Compound; Space group; System; Theory; Remark; Isotropic ²⁷Al HFCC [MHz]; b(²⁷Al) = (A∥ − A_iso)/2 [MHz]
wurtzite aluminium nitride; -; Sr substitutional on Al, charge 0, spin 1/2, about Cs symmetry, nucleus: Al with 4 N at 1.86 to 1.93 Å, 1.93 Å from the atom with the most spin; PBEsol on HSE06 geometries; the isotropic part lacks core polarization; -13.1; 0.61
alpha-aluminium oxide; R-3c; defect pair of a Si substitutional on Al and a C substitutional on Al, charge +1, spin 1/2, about C3 symmetry, nucleus: Al with 6 O at 1.80 to 2.14 Å, 3.12 Å from the atom with the most spin, mean of 3 alike; HSE06 hybrid DFT; the isotropic part lacks core polarization; 15.7; 1.48